Computed values

## Co3Ir in P63/mmc, (0001) surface, 6.2 Å film
PBE results
work function Φ: 5.1 eV